DFT results

DFT (r2SCAN) run on zinc-blende gallium phosphide (space group No. 216), H interstitial defect finished: (−1/+1) charge transition level above the VBM = 1.02 eV
hybrid DFT (HSE06) run on boron nitride (space group No. 216), complex formed by a substitutional C impurity at the B site and a substitutional C impurity at the B site (remark: some electrons of C_B–C_B(-4) may be the host's own; C_B–C_B(-4) may not be converged; shallow levels aren't counted) finished: most negative thermodynamically stable charge state = -4 e
r²SCAN+rVV10 run on BaCa₂P₂ (space group No. 164), (0001) surface plane, terminated by Ca over P finished: surface formation energy = 0.68 J/m²
hybrid DFT (HSE06) run on rhombohedral perovskite lanthanum aluminate, complex formed by a substitutional Hf impurity at the Al site and a substitutional N impurity at the O site (remark: Hf_Al–N_O(+4) has rearranged away from the named sites; Hf_Al–N_O(+4) may not be converged) finished: binding energy (isolated defects minus complex) for (Hf_Al–N_O) (q = +4) formed from Hf_Al (q = +1) + N_O (q = +3) = -0.63 eV